Simulation summary

At the the study of a defect in DD-RSH-CAM (with r2SCAN's lattice and size correction) level, a Hᵢ center in Cu₂SiSe₃ (space group Cc, #9) shows a defect's donor level by DD-RSH-CAM, below the conduction-band bottom of 1.24 eV, a defect's acceptor level by DD-RSH-CAM, above the valence-band top of 0.79 eV, a defect's deepest level by DD-RSH-CAM, from the nearer band edge of 0.79 eV and a formation energy of interstitial H⁺ at the valence-band top, from H2 gas, by DD-RSH-CAM of 0.96 eV.